First-principles data

Li3Nb3O12Te (No. 1) by DFT-r2SCAN → B0 115 GPa
magnesium germanium nitride (No. 122) by DFT-r2SCAN → B0 164 GPa
Cr4FeZr9 (No. 194) by DFT-r2SCAN → B0 91 GPa
Hg4MgTe5 (No. 82) by r2SCAN+rVV10 → B0 42 GPa
ReTiW2 (No. 216) by DFT-r2SCAN → B0 285 GPa
Ti2NbBi (P42/mmc) by r2SCAN+rVV10 → B0 131 GPa
Zr5NbC6 (C2/m) by DFT-r2SCAN → B0 244 GPa
TlGdMo2O8 (Pbcn) by r2SCAN+U → B0 37 GPa
Ba3Pd4Tl4 (No. 71) by DFT-r2SCAN → B0 52 GPa
CeHf3O8 (No. 2) by r2SCAN+rVV10 → B0 150 GPa
BaZnF4 (Cmc21) by r2SCAN+rVV10 → B0 63 GPa
Mo2O11Ta2 (No. 166) by r2SCAN+rVV10 → B0 55 GPa
Ga3Hf2Ni (No. 166) by DFT-PBEsol → B0 147 GPa
Ba11C2N10 (No. 34) by DFT-r2SCAN → B0 48 GPa
GaMgPd6 (No. 65) by DFT-r2SCAN → B0 155 GPa
CaO2V (No. 12) by r2SCAN+U → B0 144 GPa
Cd3Cs2Te4 (No. 72) by r2SCAN+rVV10 → B0 20 GPa
Zn2Si2As3P (C2) by DFT-r2SCAN → B0 81 GPa
CuZr2 (No. 139) by DFT-r2SCAN → B0 114 GPa
lithium metaborate (No. 122) by r2SCAN+rVV10 → B0 175 GPa
Ge2Na2S5 (No. 63) by r2SCAN+rVV10 → B0 23 GPa
Hf3N4Y (No. 194) by DFT-r2SCAN → B0 243 GPa
B1 cerium monosulfide by DFT-r2SCAN → B0 75 GPa [measured: bulk modulus = 82 GPa (static compression)]
Cd2Hg2MgTe5 (No. 119) by r2SCAN+rVV10 → B0 42 GPa
LiMgPdSn (No. 216) by r2SCAN+rVV10 → B0 86 GPa
germanium disulfide (No. 205) by r2SCAN+rVV10 → B0 91 GPa [measured: GeS2 (amorphous): bulk modulus = 13.5 GPa]
Ba2CoO9S3 (No. 2) by r2SCAN+U → B0 41 GPa
As4BeCdSn2 (No. 82) by DFT-r2SCAN → B0 61 GPa
Al2OZr3 (No. 213) by DFT-r2SCAN → B0 144 GPa
PdSe2 (C2/c) by DFT-r2SCAN → B0 54 GPa
Li2CoIn8 (P4/mmm) by DFT-r2SCAN → B0 49 GPa
alpha-calcium fluoride by r2SCAN+rVV10 → B0 93 GPa [measured: bulk modulus = 88 GPa (cubic, polycrystal, 293 K)]